First-principles data

Compound & Symmetry & Functional & Result \\
\hline
CrMo2O8 & P-3m1 & TASK & density of states within about 0.4 eV of the Fermi energy 0.306 states/eV per atom; spin polarization near the Fermi level 99.96 %; maximum spin magnetic moment on a single atom 2.232 μB \\
MnAu$_2$Al & Pmmm & r2SCAN & density of states within about 0.4 eV of the Fermi energy 0.349 states/eV per atom; maximum spin magnetic moment on a single atom 4.078 μB \\